First-principles data

PBEsol predicts that a slab cut parallel to the (101) plane of Ag2Cu3 (about 8 Å thick, with Ti for the outermost Ag) has a net spin moment of 0.09 μB per atom. PET-OMat-S (machine-learned potential) predicts that a neutral Ta antisite on the Ti site in TiTaIr2Co4 in No. 25 (32-atom cell, from the pure elements) has a ΔE_f of 0.28 eV. SOGGA predicts that a Ga substitutional on Cd (next to 3 S and 1 Se) in ordered Cd0.4Zn0.6S0.2Se0.8 in No. 160 (1 in 8) has a calculated largest eigenvalue gap in the neighborhood of the Fermi level of 0.549 eV and a calculated energy gap between occupied and unoccupied states of 0.000 eV. TASK predicts that PtAsN in No. 198 has a harmonic mean of the directional hole effective masses of 0.382 m_0. r²SCAN predicts that IrRhAl4 in No. 12 has a shortest interatomic distance of 2.606 Å. PBEsol+D3 predicts that a neutral native Ba interstitial in Ba2Ga3Si in No. 187 (24-atom cell, from the pure elements) (remark: doubtful: it includes the strain energy of another functional's geometry) has a ΔE_f of 1.58 eV. PBEsol gives a Cd substitutional on Al in BaCuZnAl in No. 160 (1 in 8) a substitution energy E_sub of 0.35 eV. v2-sregTM gives a neutral W-site vacancy (site 2 of 2) in Ta2W3C5 in No. 38 (30-atom cell) a near-Fermi-level density of states (DOS, window half-width ≈ 0.4 eV) of 0.434 states/eV per atom. BEEF-vdW gives a (110)-oriented Mg2Zn3Ga4 surface in No. 69 (6.6 Å film) (remark: doubtful: the cells may differ in a second way, such as a distortion that only some of them made, so their differences needn't come from the stated change) a near-Fermi-level density of states (DOS, window half-width ≈ 0.2 eV) of 0.341 states/eV per atom. PBEsol predicts that NbCuTe2 in P21/m has a near-Fermi-level density of states (DOS, window half-width ≈ 0.2 eV) of 0.334 states/eV per atom. r²SCAN predicts that La3Pd2NiSn3 in No. 189 has a V/N of 23.4 Å³/atom. r²SCAN+SOC gives a neutral Pd-site vacancy (site 1 of 5) in PtPd12Sn3 in No. 123 (32-atom cell, from the pure elements) (remark: doubtful: it includes the strain energy of another functional's geometry) a ΔE_f of 1.29 eV.